First-principles data

a-SiO2 (4.1 OH/nm²), reaction O-[C4H12NSi]* + MoOF4 → O-MoOF3* + [C4H12NSi]F at a full inhibitor layer of bis(dimethylamino)dimethylsilane (bound by SiMe2(NMe2)2 + H* → SiC4H12N* + C2H7N; 2.1 per nm²), surface cell area 1.45 nm², p = 10 Pa by transition-state theory on optB88-vdW//r2SCAN+rVV10 (remark: not checked against measurements; one patch of a glass that a learned potential made; the slab has a lower form; with estimated vibrations) → lg(k/s⁻¹) for the reaction starting from the adsorbed state, 400 °C -1.9
a-Al2O3 (7.2 OH/nm²), reaction Hacac → acac* + H* (by O-H scission; Hacac = acetylacetone (enol)), surface cell area 1.11 nm², p = 10 Pa by transition-state theory on HSE06-D3(BJ)//r2SCAN+rVV10 (remark: r2SCAN+rVV10 missed its lab check on sticking probabilities; a lower path may exist; one patch of a glass that a learned potential made; the slab has a lower form; with estimated vibrations) → lg(k/s⁻¹) for the reaction starting from the adsorbed state, 250 °C 2.7
a-Si3N4 with 4.3 NH2/nm² and 4.3 NH/nm², reaction N-H* + MoCl5 → N-MoCl4* + HCl at a full inhibitor layer of CF3C2H4SH (bound by CF3C2H4SH + NH2* → C3H4SF3* + NH3; 3.4 per nm²), surface cell area 1.16 nm², p = 10 Pa by transition-state theory on HSE06-D3(BJ)//r2SCAN+rVV10 (remark: not checked against measurements; from a constrained structure, not a true saddle; its edge-sharing tetrahedra may be unusually reactive; one patch of a glass that a learned potential made; the slab has a lower form; with estimated vibrations) → lg(k/s⁻¹) for the reaction starting from the adsorbed state, 400 °C 3.0
bare ruthenium(0001), reaction HfCp(NMe2)3 → Hf(C5H5)(NMe2)2* + NMe2* (HfCp(NMe2)3 = (cyclopentadienyl)tris(dimethylamido)hafnium) at a full inhibitor layer of 3-hexyne (bound by hexyne → C6H9* + ½ H2; 3.2 per nm²), less one molecule per cell,, surface cell area 1.57 nm², p = 10 Pa by transition-state theory on rev-vdW-DF2//r2SCAN+rVV10 (remark: not checked against measurements; with estimated vibrations) → lg(k/s⁻¹) for the reaction starting from the adsorbed state, 250 °C -16.5